Simulation summary

| formula | symmetry | system | method | lattice thermal conductivity (κ_xx + κ_yy + κ_zz)/3 at 300 K [W/mK] | lattice thermal conductivity κ_⊥ (normal to c) at 300 K [W/mK] | c-axis lattice thermal conductivity at 300 K [W/mK] | κ_l,avg (300 K, no isotope scattering) [W/mK] |
|---|---|---|---|---|---|---|---|
| Ge2Si | I41/amd | +1% biaxial strain in the (001) plane | PET-OMAD-S (machine-learned potential) | 46.19 | 52.61 | 33.34 | 54.51 |